Simulation summary

| Crystal | Space group | System | Method | Result |
|---|---|---|---|---|
| LaGaGeI | R-3m | temperature: 300 | Boltzmann equation in r2SCAN+D4 | mean lattice thermal conductivity at 300 K by the Boltzmann equation in r2SCAN 4.39 W/(m K) |
| BeScON | P3m1 | - | DFT (r2SCAN) | magnetic moment 0.0 μB per atom |